When Rh5IrSe8 (P2) is calculated with r2SCAN meta-GGA, the volume is 18.6 Å³/atom.

When Li2Ga2TiGeO8 (P212121) is calculated with r2SCAN meta-GGA, the formation energy is -2.35 eV/atom.

When the (111) surface of MoNi20Zn2B6 (F-43m) is calculated with r2SCAN meta-GGA, the adsorption energy of whole H2O in r2SCAN is -0.58 eV.

When MoHf3Te3O2F16 (C2) is calculated with DD-r²SCANH with spin-orbit coupling, the excess of the least direct gap over the band gap by DD-r2SCANH is 0.00 eV.

We ran r²SCAN+rVV10 on Mg5Pb5Ag8Li2S20 (I-4) and found that its bulk modulus is 70 GPa.

When stannous tungstate (P213) is calculated with HSE06 hybrid DFT, the computed least direct gap is 4.98 eV, the density is 5.56 g/cm³ and the energy above competing phases is -1 meV/atom. In experiments on SnWO4 (P213), the band gap is 2.6 eV (β, cubic).

When SnTiMg5Sr2K2Sb6TeO30 (P3) is calculated with r2SCAN meta-GGA, the volume is 13.1 Å³/atom.

When MnGaO3 (P21) is calculated with HSE06 hybrid DFT, the largest atomic moment is 3.31 μB, the magnetisation is 0.22 T and the lead of parallel spins over the best other order is -8 meV per magnetic atom.

We ran r2SCAN meta-GGA on Hf2MnN4 (Fd-3m) and found that its magnetic moment is 0.43 μB/atom.

When the (0 1 0) surface plane of InPdRh3FeMn2 (Pmn21) is calculated with r2SCAN meta-GGA, the surface energy is 1.46 J/m2.

When Ni2Co2LaCsGe4 (P-4m2) is calculated with r2SCAN meta-GGA, the magnetic moment is 0.00 μB/atom.

When IrNi4N (Cmmm) is calculated with r2SCAN meta-GGA, the magnetic moment is 0.00 μB/atom.